Simulation summary

1. non-crystalline In–Ga–Zn oxide with [In]:[Ga]:[Zn] = 3:1:2, H atom (neighbours In at 1.70 Å (which has 5 O), Ga at 1.88 Å (4 O); nearest O at 2.11 and 2.61 Å) at interstitial H (charge -1; as H on metal; nearest metals In at 1.7 Å, Ga at 1.9 Å, Zn at 2.9 Å, Ga at 3.0 Å and Ga at 3.2 Å): LAK on r²SCAN geometries (remark: such values missed their lab check, which had only other elements; a learned potential made the glass; usually not the lowest form at this charge) quadrupole coupling C_Q of ²H 0.079 MHz, field-gradient asymmetry η 0.16
2. a-HfO2 and a-SiO2 between two TiN(001) electrodes (+1.7 O/nm²), Al on N's site (2.3 Å into the amorphous HfO2 from the electrode's outer plane; nearest its centre are Al at 0.0 Å, O at 1.9 Å and O at 1.9 Å) in a stack: PBEsol on r²SCAN geometries (remark: atoms' shifts narrowly missed their lab check; one small model of the interface; includes a wider rearrangement of the stack; atoms move off their sites) initial-state Hf 4f binding-energy shift caused by the defect (mean over 2 atoms 3.1 Å from the defect's centre) 0.32 eV, initial-state Ti 2p binding-energy shift caused by the defect (one atom 3.1 Å from the defect's centre) -0.54 eV, initial-state Ti 2p binding-energy shift caused by the defect (one atom 3.2 Å from the defect's centre) -0.45 eV, initial-state Ti 2p binding-energy shift caused by the defect (one atom 3.3 Å from the defect's centre) -0.31 eV, initial-state Ti 2p binding-energy shift caused by the defect (one atom 3.4 Å from the defect's centre) -0.64 eV, initial-state N 1s binding-energy shift caused by the defect (one atom 3.6 Å from the defect's centre) 0.03 eV
3. TiO2 (anatase, 8 f.u.) with In on 1 of the Ti sites and 1 H in interstitial positions, minimum-energy arrangement among those tried, cell and ions relaxed to zero stress, Cm, a ≤ b along the undistorted anatase axes, single-domain state, fixed cell, 0 K: DFT (PBEsol) (remark: the same calculation in r2SCAN+rVV10 missed its lab check) mean static permittivity 58.3, static permittivity along a 80.4, static permittivity along b 67.7, static permittivity along c 26.9
4. amorphous oxide of In and Zn in the atomic ratio 1:2, Zn atom (bonded to 5 O at 2.00 to 2.12 Å), quenched structure 2, no defects: HSE06 on r²SCAN geometries (remark: such values missed their lab check; a learned potential made the glass) quadrupole coupling C_Q of ⁶⁷Zn -7.6 MHz
5. Cu (Fm-3m), Mo on Cu's site at the 1/2⟨110⟩ 60° dislocation, Burgers vector 1/2⟨110⟩, line along ⟨110⟩, glide plane (111), one defect per 7.6 Å of line: DFT (PBEsol) distance from Mo to its nearest atom (at the core) 2.51 Å, Löwdin charge of Mo (at the core) -0.51 e, distance of its best site from the core's centre 3.5 Å, excess Voronoi volume of its best site in the clean core 5.9 %
6. hydrogen interstitial (H_i) in a-In-Ga-Zn-O with In:Ga:Zn = 5:1:6, charge state +1, H forms a hydroxyl on an O with three In neighbours (2.12, 2.14, 2.63 Å), nearest other O 1.85 Å from H: DFT (r2SCAN) (remark: a learned potential made the glass; this method's wavenumbers just missed their lab check) harmonic O-H stretch wavenumber 3232 cm-1, O-H bond length 0.991 Å, Bader charge of H 0.64 e
7. bare C54-TiSi2(001), reaction [C4H10O3P]* + Ru(tmm)(CO)3 → [C4H10O3P]Ru(tmm)(CO)2* + CO (Ru(tmm)(CO)3 = tricarbonyl(trimethylenemethane)ruthenium) at a full inhibitor layer of butylphosphonic acid (bound by BuPO3H2 → PC4H10O3* + H*; 3.8 per nm²), less one molecule per cell,, 1.57 nm² cell: rev-vdW-DF2//r²SCAN+rVV10 (remark: not checked against measurements; the slab has a lower form) reaction energy (from the separated reactants to the adsorbed products) 0.75 eV, reaction energy (from the separated reactants to the separated products) 0.91 eV
8. amorphous Ga-Zn oxide (Ga:Zn = 1:2), O atom (of a hydroxyl; neighbours Ga at 1.92 Å (which has 4 O), Zn at 1.98 Å (4 O); H at 0.969 Å; 0.97 Å from the defect) at interstitial H (charge -1; as a hydroxyl; nearest metals Ga at 2.3 Å, Zn at 2.4 Å, Ga at 2.7 Å, Ga at 2.8 Å and Zn at 2.9 Å): LAK on r²SCAN geometries (remark: such values missed their lab check; a learned potential made the glass; metals trap two of the electrons, and in HSE06 such forms are almost never as stable as charge +1) quadrupole coupling C_Q of ¹⁷O -6.81 MHz, field-gradient asymmetry η 0.54
9. low-density a-InGaZnO4 model with ρ = 5.24 g·cm⁻³, H atom (neighbours Ga at 1.61 Å (which has 3 O), Zn at 1.91 Å (2 O); nearest O at 2.81 and 2.85 Å) at an O vacancy holding two H (charge 0; as two H on metals; the missing O was bonded to 1 In, 1 Ga and 1 Zn; nearest metals Ga at 1.7 Å, Zn at 1.8 Å, In at 2.7 Å, Zn at 2.8 Å and In at 3.5 Å): LAK on r²SCAN geometries (remark: such values missed their lab check, which had only other elements; a learned potential made the glass) quadrupole coupling C_Q of ²H 0.066 MHz, field-gradient asymmetry η 0.33
10. gas-phase reaction Pb(OiPr)4 → Pb(OiPr)3 + OiPr: r²SCAN-D4//PBE0-D3(BJ) (remark: not checked against measurements) bond dissociation enthalpy at 298 K 164.2 kJ/mol
11. first transition state in the aqueous cleavage of the Si-N bond of Si(OH)3-NHSiH3 (a cluster model of silicon nitride) by water (helped by H2PO4⁻), 3 further explicit waters, etchant at 1 mol/L, associative path; at this point: Si-O forms: ωB97M-V/SMD//B3LYP-D4 Si-N Wiberg bond order (bond to the leaving group) 0.47, intrinsic atomic orbital charge on the central Si 1.87 e, intrinsic atomic orbital charge on the leaving N -0.95 e, Si-O Wiberg bond order (forming bond) 0.23
12. isolated Mg⁰–Ca⁰ atom pair, most stable electronic state found within the spin-unrestricted approach: scalar-relativistic r²SCAN expectation value of S² (0.125 Å apart) 2.00, expectation value of S² (0.15 Å apart) 2.00, expectation value of S² (0.2 Å apart) 0.32, expectation value of S² (0.25 Å apart) 0.00, expectation value of S² (0.3 Å apart) 0.00, expectation value of S² (0.35 Å apart) 0.00
13. otherwise Br-covered Si(001)-2×1, reaction SiH2Cl2(g) → SiH2Cl* + Cl* (dissociative adsorption) at the two atoms of one dimer (bare Si and bare Si), 2.36 nm² cell: HSE06-D3(BJ)//r²SCAN+rVV10 with a CCSD(T) cluster correction (remark: r2SCAN+rVV10 missed its lab check on barriers) activation barrier (from the adsorbed state) 0.26 eV, transition-state energy (relative to the separated reactants) -0.44 eV, reverse barrier 1.81 eV, overall barrier (largest rise from any state to a later one) 0.26 eV
14. gas-phase ion-pair formation e⁻ + Co(NMe2)2 → Co(NMe2)⁺ + NMe2⁻ + e⁻: B2GP-PLYP-D3(BJ)//ωB97X-D3(BJ) (remark: not checked against measurements) thermochemical threshold energy at 0 K 8.94 eV
15. CaTiO3-based perovskite alloy with 1 Y on the Ti sublattice and 1 F on the O sublattice per 8 formula units, minimum-energy configuration among those sampled, fully optimized, P1 symmetry, a ≤ b ≤ c in pseudocubic notation: r²SCAN+rVV10 (remark: not checked against measurements) lattice constant a 3.853 Å, lattice constant b 3.858 Å, lattice constant c 3.874 Å, volume per formula unit 57.57 Å³, mean bond angle at the anions that join octahedra 150.7 degrees, largest deviation of a cell angle from 90° 1.3 degrees
16. non-crystalline In–Ga–Zn oxide with [In]:[Ga]:[Zn] = 5:1:3, O atom (bonded to 1 Ga and 2 Zn; 3.17 Å from the defect) at an O vacancy (charge 0; the missing O was bonded to 1 Ga and 2 Zn; nearest metals Ga at 1.6 Å, Zn at 1.7 Å, Zn at 1.8 Å, In at 3.0 Å and Ga at 3.4 Å): DFT (r2SCAN) (remark: not checked against measurements; a learned potential made the glass; with the core hole its sign may differ) initial-state O 1s binding-energy shift (relative to its element's mean in the defect-free film) -0.04 eV, initial-state O 1s binding-energy shift (relative to the same atom without the defect) -0.03 eV
17. non-crystalline In–Ga–Zn oxide with [In]:[Ga]:[Zn] = 4:2:3, In atom (bonded to 5 O; to 6 O without the defect; 2.52 Å from the defect) at an O vacancy (charge +2; the missing O was bonded to 2 In, 1 Ga and 1 Zn; nearest metals Ga at 2.1 Å, In at 2.4 Å, In at 2.5 Å, Zn at 2.7 Å and In at 3.0 Å): DFT (r2SCAN) (remark: such values missed their lab check, which had only other elements; a learned potential made the glass) quadrupole coupling C_Q of ¹¹⁵In -133 MHz, field-gradient asymmetry η 0.85
18. gas-phase reaction AlCl2(NHEt) → AlCl2 + NHEt: r²SCAN-D4//PBE0-D3(BJ) (remark: not checked against measurements) bond dissociation enthalpy at 298 K 388.7 kJ/mol
19. dissociative (e,2e) ionization of gas-phase MoCl2(NH2) to NH2⁺ and neutral MoCl2: ωB97M-V//ωB97X-D3(BJ) (remark: not checked against measurements) thermochemical threshold energy at 0 K 14.74 eV
20. *CH3C(CH)CH2 + *O → *CH3C(CH)CH + *OH on Mo(321): rev-vdW-DF2 (remark: not checked against measurements) reaction energy (each species adsorbed separately) 0.07 eV
21. CO2 adsorbed on Hf/N-terminated HfN(100): optB88-vdW//rev-vdW-DF2 (remark: the same calculation in rev-vdW-DF2 missed its lab check on binding energies; the program warned about an electronic state) harmonic free energy of adsorption at 10 Pa (200 °C) -0.67 eV, harmonic free energy of adsorption at 10 Pa (300 °C) -0.43 eV, harmonic free energy of adsorption at 10 Pa (400 °C) -0.20 eV
22. monoclinic HfO2 (P21/c), Al on Hf's site, charge -1, atom: O with 3 Hf at 2.05 to 2.10 Å, 2.8 Å from the defect: DFT (r2SCAN) Bader charge of O (ground state) -1.31 e, change in the Bader charge of O (from the perfect crystal) 0.04 e
23. non-crystalline In–Ga–Zn oxide with [In]:[Ga]:[Zn] = 1:1:2, O atom (bonded to 1 In, 1 Ga and 2 Zn; to 1 In and 3 Zn without the defect; 2.66 Å from the defect) at interstitial H (charge -1; as H on metal; nearest metals Zn at 1.7 Å, Zn at 1.7 Å, Ga at 2.5 Å, Zn at 3.0 Å and Ga at 3.2 Å): LAK on r²SCAN geometries (remark: such values missed their lab check; a learned potential made the glass; usually not the lowest form at this charge) quadrupole coupling C_Q of ¹⁷O -2.78 MHz
24. Al1 Sn3 Zr5 (P63/mcm), relaxed using the r2SCAN functional: hybrid DFT (HSE06) product ρλ of resistivity and mean free path (constant mean free path, along a) 36.8 ×10⁻¹⁶ Ω m², product ρλ of resistivity and mean free path (constant mean free path, along c) 12.5 ×10⁻¹⁶ Ω m², product ρλ of resistivity and mean free path (constant mean free path, from the conductivity's mean over directions) 22.3 ×10⁻¹⁶ Ω m²